Relaxed structures from a DFT study of interstitial H near the interface of HfO2 on In-terminated InP(001)

They can include metastable forms and reference structures, such as a clean host or a free molecule. Learned potentials proposed many of the starting structures, and made any amorphous part.

A periodic cell (H5Hf80In96O182P80, charge +1), relaxed in HSE06:
443
Lattice="11.8136 11.8136 0 -11.8136 11.8136 0 -0.8021 0.7051 27.9106" pbc="T T T"
O 1.333 1.622 0.218
In -2.682 5.571 0.157
O 1.329 13.455 0.22
In -2.68 17.423 0.187
In -6.521 9.331 0.266
In 5.293 9.398 0.314
H 9.608 10.516 0.309
In -0.1 20.646 0.252
In -0.325 9.091 0.444
In 8.784 12.03 0.631
In -0.24 3.158 0.741
H -1.931 10.535 0.699
In -2.963 12.069 0.655
In -0.205 15.025 0.798
In -9.08 11.964 1.145
In 2.729 12.016 1.165
P -4.642 16.331 1.527
P 7.181 16.313 1.523
P 1.36 4.88 1.644
P 4.069 7.605 1.638
P -1.75 19.316 1.649
P 4.052 19.397 1.617
P -1.768 7.444 1.663
P -4.792 10.575 1.706
P 1.387 16.712 1.709
P 6.965 10.608 1.804
P -7.489 13.739 1.846
P 4.332 13.76 1.882
P 1.065 22.187 1.999
P -1.753 1.746 2.149
P 1.087 10.445 2.095
P -1.728 13.607 2.186
In 5.681 6.097 3.007
In 5.671 17.901 2.99
In -3.309 9.017 3.102
In 8.505 9.026 3.106
In 2.679 3.366 3.221
In -0.221 6.09 3.231
In -0.241 17.931 3.237
In -6.151 12.042 3.288
In 2.675 15.184 3.27
In 2.69 20.751 3.331
In 2.692 8.936 3.358
In 5.616 12.061 3.363
In 8.457 15.047 3.371
In -3.366 15.078 3.381
In -0.295 12.026 3.53
In 11.521 11.978 3.464
P -4.745 7.537 4.607
P 7.073 7.545 4.621
P 1.277 1.739 4.701
P -1.771 4.682 4.736
P 4.225 4.741 4.678
P -1.857 10.443 4.723
P 9.965 10.442 4.723
P -7.672 10.54 4.714
P 4.239 16.562 4.698
P 1.164 7.544 4.8
P 4.114 10.538 4.767
P -4.739 13.498 4.812
P 7.078 13.507 4.839
P 1.281 13.575 4.764
P -1.778 16.517 4.751
P 1.171 19.371 4.8
In -6.186 9.024 6.149
In -0.293 3.146 6.171
In -3.274 6.134 6.189
In 2.703 6.105 6.221
In 5.629 9.025 6.165
In -0.329 9.052 6.222
In -9.138 12.032 6.204
In -3.249 11.972 6.223
In 8.575 11.969 6.225
In -6.234 15.014 6.206
In -0.304 14.987 6.197
In 5.587 15.024 6.228
In 2.703 17.93 6.222
In -3.279 17.957 6.206
In -0.32 20.869 6.224
In 2.659 12.033 6.252
P 1.176 4.634 7.642
P -1.795 7.576 7.68
P 4.142 7.598 7.696
P -4.717 10.476 7.663
P 1.147 10.548 7.683
P 7.104 10.479 7.67
P 10.073 13.449 7.667
P -7.693 13.529 7.673
P -1.751 13.452 7.668
P 4.125 13.536 7.692
P -4.744 16.46 7.692
P 1.179 16.465 7.657
P 7.081 16.469 7.7
P -1.791 19.398 7.686
P 4.147 19.42 7.695
P 1.166 22.373 7.665
In 2.62 3.179 9.14
In -0.303 6.101 9.13
In -6.199 12.002 9.06
In 5.621 12.004 9.067
In -3.252 14.937 9.111
In 8.572 14.935 9.11
In 2.619 15 9.148
In -0.302 17.925 9.141
In 2.621 20.879 9.149
In 5.585 6.106 9.192
In -3.243 9.026 9.183
In 2.617 9.057 9.153
In -0.311 11.987 9.212
In 5.588 17.926 9.192
In -3.239 20.842 9.19
In -0.298 23.799 9.206
P -7.68 10.572 10.546
P 4.133 10.569 10.543
P -1.77 4.6 10.573
P 1.127 7.588 10.639
P -4.726 13.428 10.565
P 7.095 13.431 10.568
P -10.653 13.537 10.632
P 1.156 13.538 10.632
P -1.773 16.415 10.571
P 1.133 19.41 10.643
P 4.025 4.678 10.656
P -4.711 7.552 10.657
P -1.728 10.428 10.692
P 4.03 16.497 10.659
P -4.711 19.362 10.654
P -1.718 22.244 10.692
In -6.277 14.909 11.941
In 5.541 14.911 11.941
In -6.225 9.092 12.008
In 5.59 9.09 12.005
In -3.267 11.912 12.042
In 8.553 11.912 12.043
In 2.675 12.05 12.007
In -9.137 12.05 12.011
In -0.256 3.257 12.118
In -3.232 6.013 12.098
In -0.26 15.072 12.118
In -3.232 17.827 12.098
In 2.514 6.14 12.204
In 2.516 17.956 12.207
In -0.329 8.916 12.296
In -0.325 20.731 12.3
P -1.814 13.498 13.416
P 10.005 13.498 13.418
P -4.822 16.332 13.42
P 6.992 16.334 13.424
P -7.71 7.718 13.521
P 4.104 7.716 13.516
P -10.501 10.547 13.503
P 1.31 10.547 13.499
P -4.765 10.486 13.556
P 7.051 10.485 13.553
P -7.653 13.474 13.563
P 4.163 13.471 13.56
P -1.822 7.332 13.731
P -1.82 19.144 13.73
P 0.957 4.783 13.76
P 0.957 16.596 13.76
In -0.466 11.863 14.688
In -8.976 15.257 14.729
In 2.836 15.252 14.726
In -0.464 23.675 14.692
In -3.507 14.705 14.825
In 8.308 14.703 14.823
In -6.201 17.945 14.762
In 5.609 17.944 14.767
In -3.412 8.881 14.988
In -6.041 12.111 15.02
In 5.774 12.109 15.02
In -3.41 20.694 14.986
In -8.835 9.4 15.063
In 2.979 9.399 15.056
O -1.636 10.183 15.164
O -1.634 21.995 15.165
O 3.991 5.079 15.591
O 3.985 16.891 15.59
In -0.808 6.001 15.769
In -0.811 17.817 15.776
O -2.338 4.304 15.87
O -4.751 7.166 15.877
O -4.623 13.321 15.916
O 7.195 13.318 15.914
O -2.342 16.12 15.872
O -4.749 18.978 15.873
O -7.339 10.657 15.993
O 4.475 10.651 15.993
H 2.171 8.922 16.496
H 2.182 20.752 16.513
O -0.407 7.935 16.722
O -0.224 11.829 16.748
O -0.405 19.746 16.727
O -9.296 14.894 16.78
O 2.512 14.884 16.778
O -0.222 23.638 16.751
Hf -1.111 9.861 17.043
Hf -1.111 21.671 17.045
O 0.946 5.645 17.122
O -3.212 9.049 17.141
O 0.937 17.455 17.129
O -3.212 20.855 17.141
Hf 3.114 5.104 17.417
Hf 3.095 16.914 17.41
O -6.767 12.97 17.633
O 5.05 12.968 17.625
O -4.83 15.431 17.713
O 6.984 15.429 17.713
Hf -2.897 4.081 17.77
O -5.011 11.242 17.79
O 6.805 11.239 17.788
Hf -2.899 15.895 17.772
O -1.556 5.742 17.898
O 2.989 7.105 17.855
Hf -4.641 7.412 17.857
Hf -6.991 10.861 17.935
Hf 4.827 10.861 17.935
O -2.725 13.853 17.902
O 9.091 13.853 17.904
O -1.564 17.558 17.903
O 2.981 18.911 17.855
Hf -4.636 19.22 17.854
O -0.051 2.804 17.96
O -0.066 14.629 17.955
Hf -4.732 13.335 18.147
Hf 7.085 13.33 18.144
Hf 0.97 7.55 18.202
O -6.016 8.816 18.248
O 5.803 8.81 18.248
Hf -8.438 13.834 18.24
Hf 3.383 13.836 18.239
Hf 0.963 19.362 18.223
O 0.599 9.546 18.316
O -2.068 11.116 18.324
O 9.741 11.113 18.322
O 4.377 15.681 18.343
O 0.591 21.357 18.323
Hf -0.911 1.071 18.379
O -6.34 6.329 18.405
O -8.896 11.787 18.419
O 2.92 11.789 18.412
Hf -0.913 12.891 18.376
O -7.432 15.676 18.352
O -6.342 18.137 18.396
Hf 0.063 4.54 18.786
Hf 0.054 16.357 18.795
O -3.969 5.603 18.909
O -3.974 17.417 18.914
Hf -3.724 10.186 19.029
Hf 8.089 10.178 19.031
O 2.031 4.827 19.196
O 2.026 16.633 19.196
Hf -7.583 7.673 19.417
Hf 4.243 7.677 19.413
O -3.32 7.978 19.384
Hf -5.837 16.372 19.442
Hf 5.975 16.371 19.433
O -3.323 19.791 19.387
O -7.84 9.783 19.533
O 3.978 9.785 19.53
O -1.895 4.147 19.587
O -11.391 11.883 19.617
O 0.43 11.892 19.612
O -1.904 15.964 19.594
Hf -9.961 10.441 19.67
Hf 1.858 10.449 19.658
O 6.276 14.391 19.849
O -0.213 6.85 19.851
O 2.132 8.191 19.939
O -4.111 12.27 19.897
O 7.698 12.267 19.899
O -5.525 14.397 19.857
O -0.227 18.659 19.864
O 2.124 20.003 19.943
Hf -2.308 6.321 19.981
Hf -2.313 18.134 19.992
O -8.747 14.28 20.159
O 3.069 14.276 20.16
O -1.431 1.487 20.516
O 4.123 5.613 20.524
O -1.432 13.301 20.514
O 4.116 17.415 20.525
O -5.028 9.816 20.635
O 6.779 9.809 20.632
O -2.335 10.13 20.615
O -2.343 21.948 20.618
O -6.818 12.108 20.711
O 4.985 12.109 20.702
O 0.295 4.058 20.778
O 0.292 15.867 20.784
Hf 2.298 4.293 21.154
Hf -0.875 11.467 21.247
Hf 2.297 16.104 21.154
O 0.542 9.89 21.336
O 0.53 21.705 21.346
Hf -0.879 23.279 21.258
O -6.98 7.992 21.372
O 4.816 8.004 21.382
Hf -6.859 10.207 21.434
Hf 4.957 10.214 21.448
Hf -5.065 13.206 21.409
Hf 6.74 13.209 21.402
Hf -1.587 3.289 21.458
O -8.997 11.088 21.495
O 2.821 11.073 21.499
Hf -1.595 15.104 21.465
O -5.343 16.82 21.489
O 6.474 16.809 21.476
O -2.531 5.213 21.703
Hf 0.996 7.784 21.665
O -2.537 17.029 21.716
Hf 0.983 19.606 21.716
Hf -8.444 13.068 21.768
Hf 3.37 13.066 21.771
O 8.222 14.553 22.043
Hf -3.615 9.889 22.13
Hf 8.186 9.893 22.134
O -3.59 14.556 22.068
O -9.849 14.493 22.32
O 1.964 14.485 22.322
Hf -6.826 17.949 22.33
Hf 4.992 17.937 22.325
O 1.806 5.98 22.356
O 1.816 17.785 22.357
O -3.635 7.971 22.511
O -6.826 13.92 22.542
O 4.987 13.911 22.547
O -3.633 19.793 22.524
O -5.088 11.394 22.633
O 6.673 11.373 22.625
O -11.393 12.26 22.618
O 0.419 12.253 22.615
O -0.528 7.71 22.847
O -2.154 11.212 22.84
O 9.653 11.203 22.849
O 2.209 8.713 23.034
O -0.46 19.526 22.951
O 2.29 20.569 22.974
Hf -3.97 4.601 23.142
O 3.913 16.34 23.111
O -7.913 16.359 23.107
O -0.632 3.379 23.246
O -0.65 15.187 23.247
Hf -3.973 16.42 23.162
Hf -10.203 10.677 23.261
Hf 1.616 10.681 23.255
O -7.194 10.172 23.422
O 4.568 10.156 23.442
O 2.709 12.538 23.755
O -9.087 12.566 23.757
Hf 0.743 2.057 23.905
O -5.306 6.056 23.852
Hf 0.73 13.878 23.898
O -5.32 17.881 23.859
O 3.992 6.814 24.139
O 4.021 18.612 24.123
O -2.737 5.923 24.29
O -3.751 9.822 24.286
O 8.022 9.842 24.279
O -0.084 10.014 24.276
O -5.283 15.09 24.338
O 6.549 15.073 24.346
O -2.754 17.75 24.311
O -0.072 21.828 24.308
Hf 2.208 5.66 24.409
Hf -7.224 14.811 24.405
Hf 4.611 14.815 24.418
Hf 2.197 17.487 24.397
Hf -3.775 7.721 24.482
Hf -3.779 19.561 24.499
O -2.869 3.43 24.583
Hf -5.564 10.849 24.624
Hf 6.217 10.862 24.632
O -2.889 15.25 24.647
O 2.162 3.591 24.68
Hf -0.152 8.012 24.738
O -1.002 12.73 24.747
O 2.128 15.409 24.678
O 0.157 5.893 24.768
O -5.818 8.474 24.788
O 5.975 8.481 24.812
Hf -8.094 8.798 24.783
Hf 3.699 8.797 24.828
Hf -1.935 10.815 24.807
O 10.823 12.713 24.755
O 0.154 17.708 24.824
Hf -1.944 22.605 24.818
O 5.188 12.697 24.949
Hf -0.122 19.85 24.918
O -6.573 12.706 24.952
O -9.365 10.367 25.114
Hf -1.4 4.644 25.161
O 2.4 10.356 25.156
Hf -1.423 16.491 25.21
O -3.875 11.991 25.321
O 7.919 12.018 25.291
O 1.947 19.412 25.262
O 1.886 7.597 25.356
O -1.981 8.489 25.376
O -2.028 20.378 25.392
Hf -4.061 13.933 25.607
Hf 7.812 13.949 25.615
Hf -6.332 6.536 25.702
Hf -6.323 18.346 25.706
Hf -8.412 12.08 25.768
Hf 3.365 12.09 25.776
O -0.086 3.219 25.862
O -10.394 13.033 25.906
O 1.403 13.047 25.898
O -0.123 15.041 25.879
O -6.854 16.428 25.991
O 4.975 16.422 25.993
O -6.997 10.421 26.108
O 4.784 10.422 26.133
O -4.478 6.86 26.388
O -8.107 14.189 26.373
O 3.691 14.201 26.39
O -4.478 18.673 26.399
Hf -0.626 1.193 26.643
O -7.662 7.744 26.628
O 4.144 7.716 26.647
Hf -0.638 13.046 26.636
O 2.209 5.219 26.675
O -1.137 11.089 26.736
Hf -9.968 15.064 26.662
Hf 1.833 15.096 26.654
O 2.215 17.051 26.683
H 0.929 9.384 26.848
O -1.156 22.879 26.765
O -2.479 13.741 26.987
O 9.395 13.825 26.959
O -1.993 5.057 27.131
O 0.228 20.027 27.079
O 0.399 8.657 27.212
O -2.005 16.872 27.175
O -5.079 14.088 27.327
O 6.738 14.075 27.314
In 2.121 7.137 27.534
In 2.033 18.999 27.491
O -8.677 11.615 27.749
O 3.083 11.621 27.76
In -6.684 15.299 27.825
In 5.132 15.289 27.828

A periodic cell (H5Hf80In96O182P80, net moment 1 μB), relaxed in HSE06:
443
Lattice="11.8136 11.8136 0 -11.8136 11.8136 0 -0.8021 0.7051 27.9106" pbc="T T T"
O 1.337 1.627 0.221
In -2.693 5.578 0.182
In -0.189 8.747 0.162
H 9.517 10.498 0.177
O 1.367 13.509 0.22
In -2.677 17.416 0.186
In -0.097 20.64 0.249
In -6.521 9.345 0.28
In 5.284 9.344 0.287
H -2.224 10.491 0.27
In -3.016 12.018 0.624
In 8.739 11.998 0.622
In -0.266 3.131 0.761
In -0.238 14.974 0.79
H 0.005 11.454 0.942
In -9.084 11.972 1.15
In 2.759 12.026 1.161
P -4.647 16.318 1.52
P 7.166 16.302 1.53
P 4.024 7.574 1.605
P -1.754 19.314 1.649
P 4.044 19.393 1.62
P 1.333 4.835 1.684
P -1.777 7.466 1.654
P 1.348 16.685 1.706
P -4.855 10.589 1.781
P 0.865 10.562 1.811
P 6.94 10.571 1.811
P -7.495 13.735 1.874
P 4.35 13.758 1.909
P 1.06 22.185 2.001
P 10.028 13.512 2.147
P -1.776 13.554 2.17
In 5.639 6.076 2.983
In 5.656 17.892 2.993
In -3.327 9.022 3.098
In 8.486 9.004 3.111
In 2.643 3.334 3.248
In -0.258 6.069 3.224
In -0.255 17.914 3.237
In 2.628 8.943 3.287
In -6.204 12.04 3.346
In 2.654 15.175 3.26
In 2.674 20.74 3.334
In 5.612 12.037 3.374
In -3.382 15.05 3.368
In 8.441 15.021 3.369
In 11.502 11.954 3.473
In -0.333 12.033 3.571
P -4.754 7.528 4.611
P 7.04 7.522 4.611
P 1.249 1.708 4.728
P -1.799 4.663 4.741
P 4.201 4.727 4.682
P -1.872 10.426 4.744
P 9.946 10.419 4.734
P 4.067 10.528 4.743
P -1.801 16.498 4.746
P 4.219 16.55 4.699
P 1.13 7.546 4.779
P -7.714 10.521 4.753
P -4.757 13.497 4.834
P 1.27 13.564 4.774
P 1.153 19.357 4.804
P 7.066 13.49 4.851
In 5.595 9.015 6.143
In -0.316 3.136 6.177
In -3.295 6.119 6.192
In 2.678 6.11 6.201
In -6.199 9.01 6.154
In -0.341 9.034 6.233
In -9.172 12.012 6.236
In -3.266 11.967 6.233
In 8.562 11.954 6.232
In -6.254 15.014 6.216
In -0.323 14.982 6.199
In 5.57 15.013 6.227
In -3.305 17.941 6.197
In 2.69 17.922 6.223
In -0.336 20.85 6.231
In 2.647 12.017 6.258
P 1.16 4.631 7.638
P -1.814 7.561 7.686
P 4.12 7.592 7.691
P -4.732 10.467 7.67
P 1.131 10.538 7.692
P 7.078 10.463 7.663
P -1.764 13.446 7.677
P 10.055 13.438 7.678
P -7.712 13.522 7.682
P 4.11 13.526 7.695
P -4.762 16.455 7.702
P 1.165 16.457 7.659
P 7.061 16.456 7.707
P -1.814 19.38 7.686
P 4.134 19.408 7.703
P 1.137 22.351 7.69
In 2.603 3.179 9.14
In -0.315 6.092 9.133
In -6.213 11.997 9.064
In 5.609 11.994 9.066
In -3.266 14.932 9.117
In 8.555 14.927 9.116
In -0.318 17.918 9.143
In 5.566 6.105 9.192
In -3.256 9.018 9.187
In 2.605 9.049 9.157
In -0.324 11.981 9.218
In 2.606 14.994 9.15
In 5.575 17.917 9.2
In -3.259 20.833 9.185
In 2.609 20.865 9.159
In -0.318 23.791 9.22
P 4.122 10.562 10.546
P -1.783 4.593 10.576
P 1.115 7.58 10.643
P -7.691 10.565 10.55
P -4.739 13.423 10.57
P 7.079 13.421 10.572
P -10.665 13.533 10.635
P 1.146 13.533 10.636
P -1.786 16.409 10.576
P 1.118 19.399 10.649
P 4.011 4.674 10.659
P -4.722 7.545 10.662
P -1.74 10.421 10.697
P 4.016 16.489 10.666
P -4.727 19.358 10.657
P -1.739 22.234 10.697
In -6.288 14.908 11.944
In 5.529 14.905 11.947
In -6.233 9.089 12.013
In 5.58 9.088 12.011
In -3.278 11.908 12.046
In 8.539 11.907 12.048
In -9.146 12.048 12.013
In 2.668 12.046 12.01
In -0.266 3.253 12.122
In -3.239 6.01 12.102
In -0.268 15.069 12.122
In -3.242 17.826 12.102
In 2.504 6.136 12.21
In 2.505 17.95 12.214
In -0.337 8.912 12.3
In -0.337 20.729 12.304
P -1.822 13.495 13.415
P 9.994 13.494 13.417
P -4.832 16.332 13.422
P 6.984 16.331 13.424
P -7.719 7.715 13.524
P 4.094 7.714 13.521
P -10.509 10.545 13.503
P 1.305 10.542 13.499
P -4.774 10.484 13.562
P 7.04 10.483 13.56
P -7.661 13.469 13.567
P 4.152 13.468 13.566
P -1.827 7.328 13.733
P -1.829 19.143 13.733
P 0.948 4.777 13.765
P 0.948 16.59 13.766
In -0.47 11.862 14.687
In -8.984 15.253 14.734
In 2.829 15.251 14.736
In -0.47 23.677 14.692
In -3.511 14.708 14.825
In 8.303 14.706 14.827
In -6.206 17.946 14.769
In 5.608 17.945 14.769
In -3.413 8.882 14.99
In -6.047 12.112 15.031
In 5.767 12.111 15.029
In -3.414 20.696 14.991
In -8.839 9.4 15.065
In 2.975 9.399 15.062
O -1.635 10.181 15.161
O -1.637 21.996 15.165
O 3.985 5.076 15.586
O 3.983 16.889 15.587
In -0.808 6.006 15.778
In -0.808 17.821 15.778
O -2.341 4.305 15.867
O -4.752 7.169 15.873
O -4.62 13.319 15.911
O 7.194 13.317 15.912
O -2.343 16.121 15.865
O -4.753 18.984 15.873
O 4.473 10.649 15.995
O -7.342 10.651 15.996
H 2.169 8.936 16.505
H 2.17 20.75 16.509
O -0.401 7.937 16.722
O -0.218 11.828 16.743
O -0.401 19.752 16.724
O -0.22 23.642 16.749
O -9.299 14.89 16.783
O 2.514 14.888 16.785
Hf -1.105 9.862 17.042
Hf -1.109 21.675 17.046
O 0.948 5.647 17.123
O -3.209 9.045 17.139
O 0.947 17.462 17.125
O -3.21 20.858 17.141
Hf 3.112 5.107 17.416
Hf 3.109 16.92 17.418
O -6.763 12.97 17.618
O 5.051 12.97 17.619
O -4.824 15.434 17.706
O 6.99 15.433 17.706
Hf -2.892 4.082 17.77
O 2.991 7.106 17.849
O -5.008 11.243 17.785
O 6.805 11.243 17.789
Hf -2.892 15.896 17.768
O -1.556 5.744 17.89
Hf -4.636 7.412 17.856
Hf -6.987 10.862 17.939
Hf 4.826 10.862 17.937
O -2.722 13.855 17.897
O 9.092 13.854 17.901
O -0.069 14.633 17.947
O -1.556 17.558 17.889
O 2.988 18.919 17.853
Hf -4.634 19.227 17.857
O -0.065 2.815 17.953
Hf -4.728 13.336 18.145
Hf 7.085 13.336 18.147
Hf 0.972 7.552 18.215
Hf -8.427 13.837 18.24
Hf 3.387 13.838 18.244
Hf 0.97 19.367 18.22
O -6.009 8.816 18.25
O 5.805 8.816 18.253
O 0.598 9.548 18.317
O -2.068 11.119 18.313
O 9.743 11.118 18.319
O -7.427 15.679 18.341
O 4.386 15.68 18.342
O 0.595 21.362 18.322
Hf -0.91 1.077 18.38
O -6.339 6.328 18.392
O -8.89 11.789 18.416
O 2.926 11.79 18.414
Hf -0.909 12.892 18.374
O -6.339 18.142 18.39
Hf 0.064 4.547 18.788
Hf 0.063 16.361 18.788
O -3.967 5.607 18.908
O -3.967 17.422 18.907
Hf -3.72 10.187 19.03
Hf 8.091 10.188 19.037
O 2.036 4.829 19.193
O 2.035 16.638 19.194
Hf -7.575 7.675 19.418
Hf 4.24 7.675 19.417
O -3.319 7.981 19.384
Hf -5.832 16.378 19.437
Hf 5.981 16.378 19.437
O -3.319 19.796 19.388
O -7.836 9.785 19.531
O 3.978 9.786 19.532
O -1.894 4.159 19.59
O -11.384 11.889 19.612
O 0.433 11.892 19.604
O -1.896 15.973 19.589
Hf -9.954 10.446 19.671
Hf 1.86 10.447 19.668
O -0.219 6.845 19.849
O -5.527 14.4 19.846
O 6.283 14.4 19.846
O 2.132 8.19 19.936
O -4.108 12.275 19.891
O 7.703 12.277 19.894
O -0.222 18.66 19.853
O 2.13 20.006 19.94
Hf -2.303 6.324 19.987
Hf -2.305 18.137 19.988
O -8.736 14.282 20.157
O 3.078 14.282 20.162
O -1.426 1.491 20.512
O 4.136 5.607 20.516
O -1.425 13.305 20.502
O 4.133 17.424 20.517
O -5.024 9.819 20.632
O 6.787 9.822 20.639
O -2.333 10.138 20.609
O -2.34 21.96 20.618
O -6.815 12.114 20.698
O 4.996 12.115 20.704
O 0.304 4.057 20.774
O 0.301 15.872 20.773
Hf 2.309 4.295 21.152
Hf -0.868 11.472 21.249
Hf 2.303 16.105 21.156
O 0.54 9.895 21.335
O 0.538 21.71 21.342
Hf -0.869 23.285 21.257
O -6.973 7.999 21.371
O 4.84 7.997 21.37
Hf -6.851 10.217 21.434
Hf 4.959 10.219 21.436
Hf -5.059 13.218 21.407
Hf 6.75 13.22 21.409
Hf -1.579 3.294 21.462
O -8.989 11.094 21.493
O 2.822 11.095 21.494
Hf -1.582 15.104 21.459
O -5.322 16.82 21.475
O 6.489 16.82 21.475
O -2.517 5.226 21.713
Hf 1.001 7.798 21.711
O -2.517 17.04 21.714
Hf 0.998 19.613 21.718
Hf -8.432 13.075 21.774
Hf 3.375 13.077 21.781
O -3.579 14.564 22.047
O 8.232 14.566 22.044
Hf -3.613 9.904 22.132
Hf 8.197 9.907 22.143
O 1.831 5.976 22.35
O -9.838 14.495 22.317
O 1.968 14.493 22.32
Hf -6.805 17.943 22.326
Hf 5.006 17.943 22.326
O 1.825 17.79 22.354
O -3.615 7.988 22.523
O -6.809 13.921 22.541
O 5.001 13.923 22.547
O -3.618 19.805 22.529
O -5.094 11.409 22.619
O 6.721 11.416 22.625
O -11.388 12.263 22.615
O 0.42 12.26 22.614
O -2.149 11.217 22.832
O -0.456 7.707 22.93
O 9.677 11.195 22.854
O -0.449 19.532 22.948
O 2.301 8.761 22.967
O 2.302 20.576 22.969
O -7.888 16.346 23.098
O 3.925 16.348 23.102
O -0.617 3.37 23.231
Hf -3.951 4.62 23.153
O -0.625 15.177 23.227
Hf -3.948 16.432 23.159
Hf -10.196 10.684 23.262
Hf 1.616 10.683 23.26
O -7.182 10.177 23.424
O 4.632 10.178 23.426
O -9.095 12.559 23.753
O 2.708 12.559 23.761
Hf 0.752 2.064 23.906
O -5.297 6.062 23.853
Hf 0.736 13.874 23.915
O -5.295 17.874 23.854
O 4.031 6.799 24.121
O 4.029 18.617 24.123
O -2.73 5.947 24.315
O -3.772 9.85 24.278
O 8.03 9.854 24.29
O -0.064 10.004 24.287
O -5.246 15.084 24.347
O -2.729 17.762 24.321
O -0.059 21.831 24.316
Hf 2.221 5.666 24.391
Hf -7.19 14.819 24.42
Hf 4.624 14.821 24.423
O 6.567 15.085 24.352
Hf 2.215 17.488 24.395
Hf -3.769 7.751 24.498
Hf -3.772 19.566 24.502
O -2.843 3.451 24.579
Hf -5.567 10.89 24.624
Hf 6.238 10.899 24.629
O -2.846 15.266 24.594
O 2.176 3.587 24.681
O 2.163 15.41 24.674
O -0.978 0.901 24.758
O 0.175 5.887 24.801
O -5.818 8.469 24.796
O 5.99 8.464 24.797
Hf -8.079 8.804 24.785
Hf 3.734 8.799 24.785
Hf -1.924 10.809 24.806
O -0.973 12.707 24.774
O 0.17 17.708 24.819
Hf -1.931 22.61 24.826
Hf -0.116 8.025 24.895
O -6.608 12.716 24.938
O 5.192 12.717 24.943
Hf -0.116 19.85 24.915
O -9.354 10.368 25.115
O 2.456 10.365 25.118
Hf -1.395 4.676 25.201
O 1.956 7.598 25.249
Hf -1.398 16.49 25.216
O -3.871 12.039 25.279
O 7.943 12.05 25.275
O 1.955 19.419 25.257
O -2.013 8.56 25.404
O -2.017 20.39 25.397
Hf -3.979 13.966 25.618
Hf 7.843 13.974 25.62
Hf -6.322 6.543 25.705
Hf -6.32 18.353 25.707
Hf -8.424 12.088 25.775
Hf 3.378 12.088 25.784
O -0.09 15.024 25.846
O -0.081 3.226 25.857
O -10.386 13.04 25.911
O 1.427 13.037 25.932
O -6.831 16.422 25.986
O 4.982 16.427 25.989
O -6.984 10.436 26.119
O 4.824 10.437 26.126
O -4.474 6.864 26.401
O -8.101 14.201 26.4
O 3.707 14.21 26.407
O -4.471 18.678 26.403
Hf -0.614 1.204 26.644
O -7.658 7.748 26.632
O 4.152 7.74 26.628
O 2.224 5.234 26.675
O -1.145 11.034 26.727
Hf -0.605 13.002 26.68
Hf -9.965 15.089 26.661
Hf 1.844 15.105 26.651
O 2.224 17.062 26.68
O -1.148 22.888 26.777
O -2.404 13.826 26.97
O 9.417 13.85 26.967
O 0.223 8.164 27.059
O 0.233 20.024 27.079
O -2.015 5.047 27.156
O -2.001 16.868 27.171
O -5.06 14.076 27.317
O 6.745 14.076 27.313
In 2.043 7.176 27.474
In 2.045 19.006 27.483
O -8.69 11.611 27.754
O 3.124 11.623 27.773
In -6.675 15.281 27.824
In 5.132 15.284 27.824
